We ran scalar-relativistic ωB97M-V on the beryllium–lead neutral-atom pair in isolation (lowest electronic state found, head-on collision, vs. center-of-mass energy) (remark: not checked against measurements) and found that its distance of closest approach at 300 eV is 0.622 Å, its distance of closest approach at 1000 eV is 0.4065 Å and its distance of closest approach at 3000 eV is 0.2598 Å.
We ran r2SCAN+rVV10 on the ligand transfer O* + BF3 → O-BF2* + F*, which hands F to a top Mo atom (originally bonded to 6 O) on unmodified α-MoO3(010) surface (simulation cell with a 1.29 nm² cross-section parallel to the surface) (remark: a structure isn't fully relaxed; the slab may be too thin) and found that its length of the newly formed F-Mo bond in the product is 1.90 Å and its length of the newly formed B-O bond in the product is 1.38 Å.
When magnesium- and germanium-codoped wurtzite GaN, with 25% and 25% of cation sites occupied, respectively (zero stress, one Ga24Mg12Ge12N48 special quasirandom structure (SQS), single-domain) is calculated with r2SCAN+rVV10 (remark: not checked against measurements), the e33 piezoelectric coefficient is 0.95 C/m2, the e31 piezoelectric coefficient is -0.44 C/m2, the e15 piezoelectric coefficient is -0.30 C/m2 and the e31,f is -0.71 C/m2.
We ran PBE0-D3(BJ)//ωB97X-D3(BJ) on the gas-phase dissociative ionization e⁻ + GeMe3(OPh) → GeMe3 + OPh⁺ + 2 e⁻ (remark: not checked against measurements) and found that its 0 K thermochemical threshold energy is 11.93 eV.
When chlorotrimethylsilane adsorbed on amorphous SiO2 film surface with an areal OH density of 4.1/nm² (cell footprint 1.45 nm²) is calculated with transition-state theory on ωB97M-V//r2SCAN+rVV10 (remark: not checked against measurements; one patch of a glass that a learned potential made; the slab has a lower form), the activation energy of non-dissociative desorption at 250 °C (Arrhenius) is 0.76 eV, the log10 of the first-order rate constant for molecular desorption in s⁻¹ at 150 °C is 7.1, the log10 of the first-order rate constant for molecular desorption in s⁻¹ at 250 °C is 8.9, the log10 of the first-order rate constant for molecular desorption in s⁻¹ at 350 °C is 10.1 and the log10 of the first-order rate constant for molecular desorption in s⁻¹ at 450 °C is 10.9.
We ran rev-vdW-DF2 on CoCp(CO)2 adsorbed on Co/Si-terminated CoSi2(110) (remark: this method missed its lab check) and found that its adsorption energy E_ads (negative = bound) is -1.81 eV and its formation energy relative to Co(s), CH4(g), H2O(g) and H2(g) is 7.94 eV.
When the band of the antisymmetric N-H stretch of weakly hydrogen-bonded NH2 bonded to Si (3 modes per cell) at the reacting site before the step N-H* + Si(nPr)Cl3 → N-Si(nPr)Cl2* + HCl on β-Si3N4(0001) surface terminated with 6.0 NH2 and 6.0 NH per nm² (cell covering 1.5 square nanometres) is calculated with PBEsol (remark: such values missed their lab check in r2SCAN+rVV10), the intensity-weighted centroid of the harmonic frequencies is 3509 cm⁻¹.
When gaseous BH2F⁺ (doublet, cation of: fluoroborane) is calculated with ωB97X-D3(BJ), the B partial atomic charge (Hirshfeld) is 0.58 e, the Hirshfeld partial charge on each hydrogen atom is 0.19 e, the F partial atomic charge (Hirshfeld) is 0.05 e, the net Hirshfeld spin population at the B site is 0.31, the integrated spin density on each H atom (Hirshfeld partitioning) is 0.29 and the net Hirshfeld spin population at the F site is 0.12.
We ran r2SCAN-D4//ωB97X-D3(BJ) on the dissociative attachment of a free electron to BrF2 (gas phase, products BrF⁻ and F) (remark: not checked against measurements) and found that its 0 K thermochemical threshold energy is -0.89 eV.
When a free-standing (100) film of 6 cation layers cut from polar orthorhombic (Pca21) ZrO2 (polar axis c, with 2 HCl taken up on each face per 26 Å² cell) is calculated with HSE06 on r2SCAN+rVV10 geometries (remark: not checked against measurements; sensitive to the arrangement of H; the k-mesh can miss a band edge), the mean electron affinity χ of the two faces, referenced to the bulk conduction band minimum is 4.10 eV.
When a single Cu adatom on Cu(111) with Ir in a quarter of its top layer is calculated with r2SCAN+rVV10 (remark: this method missed its lab check on metal adatoms; the added element's arrangement is assumed), the Eb of the adatom relative to the free atom (negative = bound) is -3.333 eV.
When the 13 O atoms (those within 4 Å of the defect) at interstitial H (charge -1; as H on metal; nearest metals Ga at 1.6 Å, Ga at 2.9 Å, Ga at 3.1 Å, In at 3.2 Å and In at 3.2 Å) in amorphous In-Ga-Zn oxide (In:Ga:Zn = 1:4:1) is calculated with r2SCAN (remark: not checked against measurements; a learned potential made the glass; usually not the lowest form at this charge; includes a lasting rearrangement of the glass; without the cell's charged background, about 0.2 eV higher per unit of positive charge), the mean O 1s binding energy shift in the initial-state approximation, relative to the same atoms without the defect is -0.14 eV.
We ran rev-vdW-DF2 on dissociation of surface-bound cyclo[CH2CH2CH2CHCH] into cyclo[CH2CH2CHCHCH]* and H* on Al3Ta(110) terminated by Al (remark: not checked against measurements) and found that its ΔEr (each adsorbed species calculated separately) is 0.20 eV.
When the band of the twist of SiH2 bonded to Cl and Si (one mode per cell) at the reacting site after the step SiH2Cl2(g) → SiH2Cl* + Cl* (at two bonded surface atoms (bare Si and bare Si)) on Si(110) surface with all other sites capped by H (cell covering 1.3 square nanometres) is calculated with PBEsol (remark: the product may have lower forms), the harmonic frequency is 670 cm⁻¹.
We ran r2SCAN ΔSCF on a Hf atom (bonded to 5 O at 2.02 to 2.40 Å; 2.6 Å into the monoclinic HfO2(001) from the electrode's outer plane) in a stack of TiN(111)–monoclinic HfO2(001)–TiN(111) sandwich structure (remark: atoms' shifts narrowly missed their lab check; one small model of the interface; a final state screened by an electron from the metal, up to 1 eV under the poorly screened one; the oxide's binding energies are probably too high) and found that its EB^F(Hf 4f, solid) − EB^V(Hf 4f, HfF4 gas) is -9.23 eV.
We ran ωB97X-D3(BJ) on the reactant adduct of the vapor-phase abstraction step AlH(CH3)2 + OH → AlH(CH2)(CH3) + H2O (doublet spin state) and found that its scissile C–H bond distance is 1.09 Å, its bond order (Mayer) of the C–H bond broken on going from reactants to products is 0.95, its O–H distance (bond formed in the reaction) is 3.11 Å and its O-H MBO (bond formed on reaction) is 0.00.
We ran transition-state theory on r2SCAN+rVV10 (no better than guessing on published processes) on the initial uptake of tricarbonyl(trimethylenemethane)ruthenium after the inhibitor trimethoxy(propyl)silane (100 Pa; a layer with a one-molecule gap in each cell wherever it stays) on bare Ru(0001) versus amorphous SiO2 with 4.1 OH per nm² (precursor at 10 Pa) (remark: this method missed its lab check on sticking probabilities; first steps on ideal surfaces, not a film's selectivity; one patch of a glass that a learned potential made; the reference surface relaxed to a lower form; the slab has a lower form; this approach missed its lab check on selectivity; uptake on Ru(0001) may be too high) and found that its decadic logarithm of the uptake rate ratio r(Ru(0001))/r(SiO2) at 150 °C is 7.6.
When the reaction NH3(g) + H* → NH2* + H2(g) (exchange with a surface group; the two bonds swap partners) at a surface C atom on 4H-polytype SiC(000-1) covered by H (cell cross-section 0.98 nm² parallel to the surface) is calculated with r2SCAN+rVV10, the Bader net atomic charge on the reacting C atom, transition state is -2.29 e and the Bader net atomic charge on the reacting N atom, transition state is -0.71 e.
When the reaction Co(iPr-amd)* + H* → Co* + HiPr-amd* on Al/Co-terminated CoAl(110) (HiPr-amd: N,N'-diisopropylacetamidine, iPr-amd: N,N'-diisopropylacetamidinate) is calculated with harmonic transition-state theory on RPBE//rev-vdW-DF2 (remark: may include the slab's own magnetism; the program warned about an electronic state; the saddle is only one stage's, and another may be higher; DFT didn't follow the whole path), the log10 of the site-normalized backward rate constant in s⁻¹ at unit coverages, 300 °C is 12.2.
We ran LC-ωPBE-D3(BJ)/SMD//B3LYP-D4 on the Si(OH)3-SnH3 + H2O2 reaction in water (Si–Sn bond oxidation, cluster model of SiGeSn) (3 more waters included explicitly, 1 mol dm⁻³ etchant, oxidation proceeds stepwise) (remark: this method missed its lab check; the change with temperature is unreliable) and found that its log10 of the Eyring rate constant per bond (s⁻¹) at 80 °C and 1 M etchant is -4.1.
We ran ωB97X-D3(BJ) on gaseous ZrCl(OEt)⁻ (doublet, anion of: chloro(ethoxo)zirconium) and found that its ZPVE is 1.920 eV.
We ran transition-state theory on r2SCAN+rVV10 on the reaction Si-H + H2O → Si-OH + H2 of one molecule with one Si-H bond in hydrogenated amorphous silicon nitride (a-SiN:H, 20 at.% H, Si44N62H26 supercell) (for one reaction site picked to give a low-energy transition state, where H bonded to 1 Si is displaced from Si bonded to 1 H and 3 N, breaking a 1.48 Å bond) (remark: not checked against measurements; the glass is a bond-switching model; other bonds change too; may be several orders of magnitude too high; no tunnelling or back reaction) and found that its base-10 logarithm of the unimolecular rate constant in s⁻¹ for reaction of the pre-reactive complex at 25 °C is -15.8 and its log₁₀ k_eff (effective rate per bond in s⁻¹, equilibrium with 1 bar gas, 25 °C) is -15.8.
When boron-doped wurtzite Al0.67Sc0.33N (16.7% of cation sites) ((0001) layer biaxially strained by +2%, one Al24Sc16B8N48 quasirandom cell, no configurational averaging) is calculated with LDA (remark: not checked against measurements), the longitudinal wave velocity along the c axis at constant electric displacement is 8.02 km s⁻¹.
We ran PBE0-D3(BJ)//ωB97X-D3(BJ) on H⁻ production by DEA to gas-phase C2H with C2 as the neutral fragment (parent molecule: ethynyl radical) (remark: not checked against measurements) and found that its 0 K thermochemical threshold energy is 4.36 eV.